Computed values

compound	symmetry	case	theory	calculated band gap [eV]
MnNiZnCd5	Amm2	-	r2SCAN	0.0
Nb3Ni2 (1 1 0) surface	I4/mmm	thickness t = 9.0 Å	r2SCAN	0.0
Pb2HgO2Cl2	C2/m	ultrathin sheet, 1 layer thick	rev-vdW-DF2	2.9
In2AlNAs2 (11-20) surface	P3m1	thickness t = 7.9 Å	PBEsol	0.6
ScFeRuCP	Cmc2_1	-	r2SCAN	0.0
ScTiSi (0 0 1) surface	P4/nmm	thickness t = 7.2 Å	HSE06	0.0
MoIr5 (0 1 0) surface	C2/m	thickness t = 5.8 Å	r2SCAN+D3(BJ)-ATM	0.0
B5As3Sb2	C2	(100) surface, 7.8 Å film	TM	0.3
RhPt2Ga2 (10-10) surface	P-3m1	thickness t = 10.7 Å	HSE12	0.0
La2Pd6P	-	(0001) film, about 11 Å thick (on the ordered crystal's own axes), with Cu for the outermost Pd	WC	0.0
SnSi3Ge4C8	Fmm2	-	TASK	2.2
RuRhPt2Al4 (1 1 0) surface	P4mm	thickness t = 4.3 Å	HSE06	0.0